First-principles data

When C10H15NO2S [P21] is calculated with r2SCAN+rVV10, the electron band mass is 7.40 m0.